Computed values

Q: What does DFT-r2SCAN give for Zr3AlGe2Si3 (space group Cmcm)?
A: The density ρ is 5.61 g/cm³.

Task: estimate the r2SCAN+U result for La2MoO6 (space group C2/c, monoclinic).
Answer: density ρ 5.88 g/cm³ and E_compound − E_competing phases -53 meV per atom

Q: What does DFT-r2SCAN give for SrGeO3 (space group Pm-3m)?
A: The density ρ is 6.27 g/cm³, the E_compound − E_competing phases is 77 meV per atom and the energy of cohesion is 5.25 eV/atom.
Experimentally, SrGeO3 (triclinic, P-1) has a density of 4.47 g/cm³ (direct density measurement).

Q: What does DFT-r2SCAN give for Mg7VO8 (space group Fm-3m)?
A: The density ρ is 3.85 g/cm³, the E_compound − E_competing phases is 16 meV per atom and the energy of cohesion is 5.33 eV/atom.

Task: estimate the DFT-r2SCAN result for Hg2CdZnS4 (space group Cm, monoclinic).
Answer: density ρ 6.10 g/cm³ and energy of cohesion 2.45 eV/atom

Q: What does r2SCAN+rVV10 give for Rb2CuNbTe4 (space group Fddd, orthorhombic)?
A: The density ρ is 4.84 g/cm³, the E_compound − E_competing phases is 4 meV per atom and the energy of cohesion is 3.59 eV/atom.

Q: What does DFT-r2SCAN give for K4In4Ta5W3O24 (space group R3m, rhombohedral)?
A: The density ρ is 6.94 g/cm³, the energy of cohesion is 6.04 eV/atom and the D(EF) is 0.148 per eV per atom.

Q: What does r2SCAN+rVV10 give for NbIn (space group P4/nmm, tetragonal)?
A: The density ρ is 8.63 g/cm³, the E_compound − E_competing phases is 107 meV per atom, the energy of cohesion is 4.73 eV/atom and the D(EF) is 0.49 per eV per atom.

Task: estimate the DFT-r2SCAN result for BaLaAlTiO6 (space group P4/nmm, tetragonal).
Answer: density ρ 6.29 g/cm³, E_compound − E_competing phases 19 meV per atom and energy of cohesion 6.61 eV/atom

Task: estimate the DFT-PBEsol result for NaMo3O2N2 (space group P2_1/m, monoclinic).
Answer: density ρ 7.61 g/cm³, E_compound − E_competing phases 26 meV per atom and D(EF) 0.24 per eV per atom

Task: estimate the DFT-PBEsol result for RaPdSi (space group P2_13, cubic).
Answer: density ρ 7.89 g/cm³ and D(EF) 0.24 per eV per atom

Q: What does r2SCAN+rVV10 give for CsMgScS3 (space group Cmcm, orthorhombic)?
A: The density ρ is 3.20 g/cm³, the E_compound − E_competing phases is 36 meV per atom and the energy of cohesion is 4.54 eV/atom.